First-principles data

| crystal | case | method | remark | result |
|---|---|---|---|---|
| a-Si3N4 with 4.3 NH2/nm² and 4.3 NH/nm² | reaction [C2H2N3]* + MoO2Cl2 → Cl* + [C2H2N3]MoO2Cl at a full inhibitor layer of 1,2,4-triazole (bound by triazole + NH2* → C2H2N3* + NH3; 3.4 per nm²), less one molecule per cell,, 1.16 nm² cell | r2SCAN+rVV10 | not checked against measurements; its edge-sharing tetrahedra may be unusually reactive; one patch of a glass that a learned potential made; the slab has a lower form | apparent barrier (transition state vs. separated reactants) 1.38 eV; activation barrier relative to the adsorbed state 2.83 eV; reaction energy to the adsorbed products, relative to the separated reactants -0.38 eV; overall reaction energy, separated reactants to separated products 0.37 eV |
| hydroxylated wurtzite ZnO(0001) (5.6 bridging OH/nm²) | reaction O-H* + RuO4 → O-RuO3(OH)*, 1.08 nm² cell | HSE06-D3(BJ)//r2SCAN+rVV10 | r2SCAN+rVV10 missed its lab check on barriers; a higher saddle may lie on the way; its electronic state is in doubt; the path was followed in a higher electronic state; the polar slab has an unscreened field | apparent barrier (transition state vs. separated reactants) -0.47 eV |
| amorphous Al2O3 film surface with an areal OH density of 7.2/nm² | reaction [C6H4N3]* + Mo(CO)6 → [C6H4N3]Mo(CO)5* + CO at a full inhibitor layer of benzotriazole (bound by benzotriazole + OH* → C6H4N3* + H2O; 3.6 per nm²), less one molecule per cell,, 1.11 nm² cell | HSE06-D3(BJ)//r2SCAN+rVV10 | not checked against measurements; an unconfirmed saddle; one patch of a glass that a learned potential made; the slab has a lower form | apparent barrier (transition state vs. separated reactants) 0.75 eV; activation barrier relative to the adsorbed state 1.58 eV |
| clean Mo(110) surface | reaction [C5H7O2]* + MoCp2H2 → H* + [C5H7O2]MoH(C5H5)2* (MoCp2H2 = bis(cyclopentadienyl)dihydridomolybdenum) at a full inhibitor layer of acetylacetone (enol) (bound by Hacac → C5H7O2* + ½ H2; 3.3 per nm²), 1.54 nm² cell | rev-vdW-DF2//r2SCAN+rVV10 | not checked against measurements; from a constrained structure, not a true saddle; its electronic state is in doubt | apparent barrier (transition state vs. separated reactants) 6.17 eV; activation barrier relative to the adsorbed state 6.70 eV |
| clean Cu(111) surface | reaction C5H4N* + H2 → pyridine + H* at a full inhibitor layer of pyridine (bound by pyridine → C5H4N* + ½ H2; 4.7 per nm²), 1.48 nm² cell | optB88-vdW//r2SCAN+rVV10 | r2SCAN+rVV10 missed its lab check on layers' densities and losses | apparent barrier (transition state vs. separated reactants) 0.93 eV; max ΔE‡ from a minimum on the path 0.80 eV; reaction energy to the adsorbed products, relative to the separated reactants -0.70 eV; overall reaction energy, separated reactants to separated products 0.01 eV; desorption energy of the gaseous by-product 0.71 eV |
| bare W(110) | reaction HfCp(NMe2)3 → C11H22HfN3* + H* (by C-H scission; HfCp(NMe2)3 = (cyclopentadienyl)tris(dimethylamido)hafnium) at a full inhibitor layer of 1-hexyne (bound by BuCCH → C6H9* + ½ H2; 5.4 per nm²), less one molecule per cell,, 1.48 nm² cell | optB88-vdW//r2SCAN+rVV10 | not checked against measurements; an unconfirmed saddle | apparent barrier (transition state vs. separated reactants) 1.84 eV; activation barrier relative to the adsorbed state 2.66 eV; change in transition-state energy due to the inhibitor (inhibited − uninhibited, most favorable site on each) 4.36 eV |
| amorphous SiO2 film surface with an areal OH density of 4.1/nm² | reaction MoF6 → MoF5* + F* at a full inhibitor layer of acetic acid (bound by AcOH + OH* → C2H3O2* + H2O; 3.4 per nm²), less one molecule per cell,, 1.45 nm² cell | optB88-vdW//r2SCAN+rVV10 | not checked against measurements; an unconfirmed saddle; one patch of a glass that a learned potential made; the slab has a lower form | apparent barrier (transition state vs. separated reactants) 0.87 eV; activation barrier relative to the adsorbed state 1.17 eV |
| a-SiCN:H (39 at.% H, Si36N22C28H54) | reaction Si-N + HBr → Si-Br + H-N of one molecule with one Si-N bond, at one 1.77 Å bond picked as typical, with the attacked Si bonded to 1 N and 3 C, and the leaving N to 3 Si at angles of 113° and 119° to the bond | r2SCAN+rVV10 | barely checked against measurements; the glass is a bond-switching model; probably about 0.2 eV too low, to judge by coupled cluster on molecules; the highest of 2 saddles | relative TS energy ΔETS (w.r.t. the gas-phase reactant and guest-free glass) 1.02 eV |
| a-SiCN:H (21 at.% H, Si46N32C26H28) | reaction Si-H + H2O → Si-OH + H2 of one molecule with one Si-H bond, at one 1.48 Å bond picked as typical, with the attacked Si bonded to 1 H, 1 N and 2 C, and the leaving H to 1 Si | r2SCAN+rVV10 | barely checked against measurements; the glass is a bond-switching model; this glass's gap and easiest reactions may be those of defects; probably about 0.2 eV too low, to judge by coupled cluster on molecules | relative TS energy ΔETS (w.r.t. the gas-phase reactant and guest-free glass) 1.22 eV; barrier height from the molecule's lowest-energy configuration adjacent to the bond 1.73 eV |
| amorphous HfO2 with 6.7 OH per nm² | reaction O-H* + Hf(MeCp)2Me(OMe) → O-Hf(MeCp)2Me* + MeOH (Hf(MeCp)2Me(OMe) = methoxo(methyl)bis(methylcyclopentadienyl)hafnium) at a full inhibitor layer of butylphosphonic acid (bound by BuPO3H2 + OH* → PC4H10O3* + H2O; 3.3 per nm²), less one molecule per cell,, 1.19 nm² cell | ωB97M-V//r2SCAN+rVV10 | not checked against measurements; from a constrained structure, not a true saddle; one patch of a glass that a learned potential made | apparent barrier (transition state vs. separated reactants) -0.36 eV; activation barrier relative to the adsorbed state 0.89 eV; change in transition-state energy due to the inhibitor (inhibited − uninhibited, most favorable site on each) 0.39 eV |
| porous organosilicate glass (SiCOH) with a CH3:Si ratio of 2:3 (Si27C18O45H54 model) | reaction Si-CH3 + NH3 → Si-NH2 + CH4 of one molecule with one Si-CH3 bond, at one 1.84 Å bond picked as typical, with the attacked Si bonded to 3 O and 1 C, and the leaving C to 3 H and 1 Si at angles of 111°, 111° and 112° to the bond | rev-vdW-DF2 on r2SCAN+rVV10 geometries | barely checked against measurements; the glass is a bond-switching model; probably about 0.2 eV too low, to judge by coupled cluster on molecules | relative TS energy ΔETS (w.r.t. the gas-phase reactant and guest-free glass) 2.21 eV; barrier height from the molecule's lowest-energy configuration adjacent to the bond 2.47 eV |
| 2×1-reconstructed Si(100) with both atoms of each dimer terminated by one H apiece | reaction Si-H* + MoOF4 → Si-F* + MoHOF3, 1.18 nm² cell | optB88-vdW//r2SCAN+rVV10 | r2SCAN+rVV10 missed its lab check on barriers | apparent barrier (transition state vs. separated reactants) 0.27 eV |
| W native oxide, modeled as a-WO3 with 4.1 OH/nm² | reaction C2H3O2* + H2O → AcOH + OH* at a full inhibitor layer of acetic acid (bound by AcOH + OH* → C2H3O2* + H2O; 3.4 per nm²), 1.46 nm² cell | r2SCAN+rVV10 | this method missed its lab check on layers' densities and losses; a higher saddle may lie on the way; one patch of a glass that a learned potential made | apparent barrier (transition state vs. separated reactants) 0.86 eV |
| bare Ru(0001) | reaction Ru(EtCp)(NC4H4) → Ru(EtCp)* + NC4H4* (Ru(EtCp)(NC4H4) = (ethylcyclopentadienyl)(pyrrolyl)ruthenium) at a full inhibitor layer of acetylacetone (enol) (bound by Hacac → C5H7O2* + ½ H2; 2.5 per nm²), 1.57 nm² cell | r2SCAN+rVV10 | not checked against measurements; an unconfirmed saddle; the inhibitors move aside, over an unknown barrier; the top may be a constrained point on the way into the layer | apparent barrier (transition state vs. separated reactants) 0.94 eV; activation barrier relative to the adsorbed state 1.87 eV; change in transition-state energy due to the inhibitor (inhibited − uninhibited, most favorable site on each) 4.53 eV |
| NiAl (110), bare | reaction Hf(NMe2)4 → Hf(NMe2)3* + NMe2* (Hf(NMe2)4 = tetrakis(dimethylamido)hafnium) at a full inhibitor layer of aniline (bound by aniline → C6H6N* + ½ H2; 4.3 per nm²), 0.92 nm² cell | r2SCAN+rVV10 | not checked against measurements; from a constrained structure, not a true saddle; its electronic state is in doubt; the inhibitors move aside, over an unknown barrier | apparent barrier (transition state vs. separated reactants) 3.84 eV; activation barrier relative to the adsorbed state 4.61 eV; change in transition-state energy due to the inhibitor (inhibited − uninhibited, most favorable site on each) 5.59 eV |
| hydrogenated amorphous silicon-carbon alloy (a-SiC:H) with 42 at.% H (model composition Si40C44H60) | reaction Si-Si + HF → Si-F + H-Si of one molecule with one Si-Si bond, at one 2.48 Å bond picked as typical, with the attacked Si bonded to 3 C and 1 Si, and the leaving Si to 3 C and 1 Si at angles of 99°, 107° and 110° to the bond | PBE0-D3(BJ) on r2SCAN+rVV10 geometries | barely checked against measurements; the glass is a bond-switching model; other bonds change too; probably about 0.2 eV too low, to judge by coupled cluster on molecules; the highest of 2 saddles | relative TS energy ΔETS (w.r.t. the gas-phase reactant and guest-free glass) 1.89 eV; barrier height from the molecule's lowest-energy configuration adjacent to the bond 2.21 eV |